We ran DFT-r2SCAN on a free-standing 1.91 nm thick (111) film of Au [Fm-3m] (8 atomic layers) (remark: not checked against measurements) and found that its excess energy with respect to bulk at 0 K is 0.100 eV/atom and its (E − E_bulk)/A at 0 K (A the nominal surface area) is 0.87 J/m2.